DFT results

hafnium titanium oxide HfTi₃O₈ (Cmmm), under biaxial strain of +1% in the (001) plane by DFT-PBEsol → a 6.616 Å, unit cell dimension b 6.658 Å, c lattice constant 5.989 Å, crystal density 5.666 g/cm³, mean nearest-neighbor separation 1.959 Å, shortest Ti nearest-neighbour distance 1.938 Å
GaAlO3 (Cm), -2% biaxial strain in the (010) plane by DFT (LDA) (remark: doubtful) → hole conductivity effective mass (directional harmonic mean) 4.073 m₀
barium strontium tin sulfide BaSrSn₂S₆ (P6̄m2) by MACE-MPA-0 (machine-learned potential) (remark: without LO-TO splitting) → top zone-centre optical mode 328 cm⁻¹
2H-stannic sulfide by PBE+D3(BJ) → atomic volume 22.5 A^3/atom
AlGaAsSb (P3m1), +1.2% uniaxial strain parallel to [11̄00] by PET-MAD-S 1.6 (machine-learned potential) → atomic volume 26.3 A^3/atom
L12 Pd₃Pt, fixed MnPd₃ cell by DFT-PBEsol → DOS within ~0.2 eV of E_F 1.824 states/eV per atom, average Fermi velocity 2.904 10⁵ m/s
thallium(I) tellurite (Tl₂TeO₃) (C2/m) by DFT-PBEsol → calculated bandgap 2.15 eV
sodium aluminum phosphide Na₃AlP₂ (C2/c), under biaxial strain of -3% in the (001) plane by DFT-r2SCAN → d_max from Al to its first coordination shell 2.399 Å, perpendicular strain ε_⊥ along the (001) normal 2.235 %